Simulation summary

We ran DFT (r2SCAN) on intermetallic TiIn in P2<sub>1</sub>/m and found that its average distance from the Ti site to its 12 nearest neighbors is 2.993 Å. We ran DFT (r2SCAN) on intermetallic TiAl<sub>5</sub> in C2/m and found that its average distance from the Ti site to its 12 nearest neighbors is 2.827 Å. We ran DFT (r2SCAN) on intermetallic Ta<sub>2</sub>CrTiMn<sub>2</sub> in C2/m (remark: doubtful) and found that its average distance from the Ti site to its 12 nearest neighbors is 2.714 Å.